rhombohedral Th₃Ce₂N₆H₂ (space group R3̄m)
functional: r2SCAN+rVV10
formation energy: -1.58 eV/atom

orthorhombic CoBrCl (space group Pmm2)
functional: r2SCAN+rVV10
volume: 25.4 Å³/atom

Si: silicon with 3 Ag and 1 H added, structure 601cf1
functional: our DFT code (PBEsol)
energy from the start: -1.61 eV

tetragonal Al₅Ga₂Zn₂V₃ (113) (space group P4/mmm)
functional: PET-MAD
transition-state energy for splitting H2 by a learned potential, which relaxed the structures: -0.63 eV
adsorption energy of whole H2 by a learned potential, which relaxed the structures: -0.84 eV
energy of H2's fragments side by side by a learned potential, which relaxed the structures: -1.12 eV

Na4V2O7 (space group C2/c)
functional: DFT-r2SCAN
volume: 14.8 Å³/atom

Ba2PdAg (space group Fm-3m)
functional: DFT-r2SCAN
volume: 31.1 Å³/atom

orthorhombic InNi₂La₂ (space group Cmmm)
functional: DFT-PBE
magnetic moment: 0.00 μB/atom

monoclinic Hg₂PCl₂ (space group C2/m)
functional: DFT-HSE06
computed least direct gap: 3.21 eV

tetragonal Cu₄TlSe₃ (space group P4/mmm), temperature: 300
functional: PET-MAD, anharmonic (SCPH), on a structure that the potential relaxed and DFT didn't
lowest static frequency in the superlattice at 300 K by SCPH in a learned potential: 17 cm⁻¹
static frequency of the softest mode that doubles the cell at 300 K by SCPH in a learned potential: 18 cm⁻¹
anharmonicity σ, with zero-point motion, at 300 K by SCPH in a learned potential: 0.48
vibrational free energy at 300 K by SCPH in a learned potential: -66.2 meV per atom
temperature from which it is stable by SCPH in a learned potential: 0.0 K
anharmonicity σ, without zero-point motion, at 300 K by SCPH in a learned potential: 0.48

beryllium-doped GaAs with a dopant concentration of 10^19 cm⁻³, grown at 875 °C and anion share 0.8
functional: our DFT code (r2SCAN)
log10 of the holes per cm³: 19.00
acceptor level: 0.0202 eV
log10 of the solubility per cm³: 20.47
supersaturation: -0.739 eV

Zn-doped (10^19.5 cm⁻³) CuI alloyed with 15% CuBr and grown at 350 °C with an anion share of 0.66
functional: HSE (33% exact exchange) with PBEsol spin-orbit and vibrational edge shifts
acceptor level: 0.163 eV

ZrO2: monoclinic ZrO2 with 1 Nb added, and 2 O and 1 Zr removed, in charge state +2, structure cc37c3
functional: our DFT code (PBEsol)
energy from the start: -0.35 eV

trigonal HfK₂F₆ (space group P3̄m1)
functional: DFT-r2SCAN
formation energy: -3.69 eV/atom

tetragonal BeCaSi (001) (space group P4/nmm)
functional: r2SCAN+rVV10
surface energy: 0.57 J/m2

Pt3Pd/Rh(111) at +0.8% strain, 90 °C
functional: VASP (RPBE)
d-band centre: -2.27 eV
lowest exchange energy with the second layer: 0.33 eV
M-CO stretch of atop CO: 479 cm⁻¹
desorption temperature: 332 K
CO coverage: 0.25 ML

rhombohedral MnClF (space group R3̄m)
functional: r2SCAN+rVV10
formation energy: -2.27 eV/atom